## monoclinic (P21/c) HfO2 with Sr on 3.12% of the cation sites and compensating vacancies on 1.56% of the O sites, clamped to the polar phase's (111) plane at -2% biaxial strain, in its own lowest orientation, one quasi-random Hf31SrO63 cell
r2SCAN+rVV10 results
remark: the monoclinic phase is strongly distorted
average Bader charge of Sr: 1.59 e
average Bader charge of Hf: 2.72 e
average Bader charge of O: -1.36 e

## Sr-substituted m-phase ZrO₂ (P21/c) with a Sr cation fraction of 3.12% and a compensating O-vacancy fraction of 1.56%, polar-phase (001) in-plane lattice, ε_∥ = -2%, this phase in its lowest-energy epitaxial orientation, single quasirandom Zr₃₁SrO₆₃ supercell
r2SCAN+rVV10 results
average Bader charge of Sr: 1.59 e
average Bader charge of Zr: 2.67 e
average Bader charge of O: -1.34 e

## P42/nmc-phase Hf₀.₅Zr₀.₅O₂ whose cation sites are 3.12% Sr and whose O sites are 1.56% vacant, the vacancies compensating the dopant, zero pressure, one Zr₁₆Hf₁₅SrO₆₃ SQS
r2SCAN+rVV10 results
remark: the tetragonal cell is distorted, and is tetragonal only on average
average Bader charge of Sr: 1.60 e
average Bader charge of Hf: 2.73 e
average Bader charge of Zr: 2.69 e
average Bader charge of O: -1.36 e